DFT results

β-tellurium trioxide (-1.5% biaxial strain parallel to (11-20)) was studied in r²SCAN0+SOC, where its calculated minimum direct band gap equals 4.292 eV.
Within r²SCAN, Sn2InAg (P4/mmm) (shear strain of +2.25% between the [100] and [001] directions) is found to have a lowest zone-center optical phonon frequency (negative if imaginary) of 23.97 cm⁻¹.
Within SevenNet-l3i5 (machine-learned potential), LaY3 (P-6m2) is found to have a Voigt–Reuss–Hill shear modulus of 11.95 GPa, a VRH Young's modulus of 32.31 GPa, an elastic constant C11 of 50.60 GPa, an elastic constant C12 of 25.49 GPa, an elastic constant C13 of 29.72 GPa and an elastic constant C33 of 57.54 GPa.
Sc2Te (P6_3mc) was studied in MACE-MPA-0 (machine-learned potential), where its mean atomic volume equals 26 A^3/atom.
Within GGA-PBEsol, Pd2InAl (P4/mmm) is found to have a mean atomic volume of 16 A^3/atom.
Within GGA-PBEsol, CdZnS2 (R3m) (remark: without LO-TO splitting) is found to have a top zone-centre optical mode of 334 cm⁻¹.
Within r²SCAN, tetragonal zirconium dioxide (under uniaxial strain of -1% in the [001] direction) is found to have a lowest zone-center optical phonon frequency (negative if imaginary) of 110.2 cm⁻¹, a κl,avg (300 K) of 6.042 W/mK, a lattice thermal conductivity perpendicular to the c axis at 300 K of 6.735 W/mK, a κL along the c axis at 300 K of 4.655 W/mK and a Tr(κL)/3 at 300 K with zero isotopic mass variance of 6.065 W/mK. When unstrained ZrO2 (tetragonal, P42/nmc) is measured, the thermal conductivity is 2.5 W/(m K) (ceramic, 293 K, Y2O3-stabilised (Y-TZP)).
L10 IrTi was studied in r²SCAN, where its ρ0λ within the basal plane equals 7.804 10⁻¹⁶ Ω m² and its out-of-plane (c-axis) ρλ product equals 5.289 10⁻¹⁶ Ω m².
Within HSE06, MgBaO2 (P4/nmm) (external pressure of 8 GPa) is found to have a length of lattice vector a of 3.849 Å, a lattice constant c of 7.562 Å, a density ρ of 5.739 g/cm3, a nearest-neighbor distance averaged over all atoms of 2.133 Å, a smallest first-neighbour distance of magnesium of 1.984 Å and a largest Mg–ligand distance in the first coordination shell of 2.018 Å.
Within vdW-DF-C09, Pd7In (I4/mmm) (remark: doubtful: it includes the strain energy of another functional's geometry) is found to have a formation energy of -0.2 eV atom⁻¹.
Within HSE06, Al4AsS3 (I4/mmm) (ε = +3.6% along [001], all other strain components zero) is found to have a calculated Eg of 0.0 eV.
Within r²SCAN+D3(BJ)-ATM, strontium scandate (SrSc2O4) (Cmcm) is found to have an average electronic part of the relative permittivity of 4.203 and a direction-averaged n(0) of 2.050.